Simulation summary

| compound | symmetry | theory | ΔH<sub>f</sub> [eV atom⁻¹] | experimental value |
|---|---|---|---|---|
| YRuO<sub>6</sub>Cl | P1 | r2SCAN+rVV10 | -1.5 | - |
| ZnGaF3 | R-3c | DFT-r2SCAN | -2.1 | - |
| Ti<sub>2</sub>GeWN<sub>6</sub> | P2<sub>1</sub>/c | DFT-r2SCAN | -1.0 | - |
| ZnPtO<sub>2</sub> | Pm | DFT-r2SCAN | -1.0 | - |
| FeAl<sub>2</sub> | P4/mmm | DFT-r2SCAN | -0.2 | FeAl2 (P-1): formation enthalpy = -81.46 kJ/mol (298 K) |
| La3MoAs5 | P21/c | r2SCAN+rVV10 | -1.2 | - |
| Zn<sub>3</sub>Sn<sub>3</sub>P<sub>4</sub> | R3m | r2SCAN+rVV10 | -0.1 | - |
| FeGeTe<sub>3</sub> | Cc | r2SCAN+rVV10 | 0.0 | - |
| CuTaWO<sub>7</sub> | P2<sub>1</sub> | r2SCAN+rVV10 | -2.2 | - |
| In3SbS4 | Pnma | r2SCAN+rVV10 | -0.6 | - |
| YCrS<sub>3</sub> | R3c | DFT-r2SCAN | -1.6 | - |
| LuCo<sub>2</sub>Zn<sub>4</sub> | I4/mmm | DFT-r2SCAN | -0.2 | - |
| Ti<sub>2</sub>SiN<sub>4</sub> | Pnma | DFT-r2SCAN | -1.4 | - |
| InAl<sub>2</sub>TiO<sub>6</sub> | P-1 | r2SCAN+U | -3.0 | - |
| Hf<sub>2</sub>PtAl | Amm2 | DFT-r2SCAN | -0.8 | - |
| In<sub>2</sub>TiF<sub>6</sub> | P-3m1 | r2SCAN+U | -2.9 | - |
| MnAu<sub>2</sub>Sn<sub>3</sub> | P3m1 | DFT-r2SCAN | -0.2 | - |
| Al<sub>2</sub>TiS<sub>4</sub> | Pmmn | r2SCAN+rVV10 | -1.3 | - |
| LiV<sub>3</sub>Se<sub>4</sub> | P-43m | DFT-r2SCAN | -0.9 | - |
| Ca<sub>3</sub>Mg<sub>2</sub>As<sub>2</sub>S<sub>2</sub> | R-3m | DFT-r2SCAN | -1.7 | - |
| NiIn2SnO6 | R3 | r2SCAN+U | -1.8 | - |
| Al<sub>2</sub>ZrN<sub>3</sub> | P3m1 | DFT-r2SCAN | -1.7 | - |
| Ge<sub>3</sub>O<sub>5</sub> | Pbca | DFT-r2SCAN | -1.7 | - |
| Sr<sub>2</sub>Zn<sub>2</sub>TiN<sub>4</sub> | Pbcn | DFT-r2SCAN | -0.9 | - |